Task: estimate the GGA-PBEsol result for the (1 3 0) surface of orthorhombic Y4CdS2 in Cmcm.
Answer: surface energy 0.92 J/m²

Task: estimate the r²SCAN+rVV10 result for the (0001) surface of trigonal Mg2Al2Se4S in P-3m1.
Answer: surface energy 0.12 J/m²

Task: estimate the r²SCAN result for the (102) surface of BaZnPF in P4/nmm.
Answer: surface energy 0.52 J/m²

Task: estimate the r²SCAN+rVV10 result for the (1 0 1) surface of defect chalcopyrite ZnIn2Se4 (remark: may be polar).
Answer: surface energy 0.58 J/m²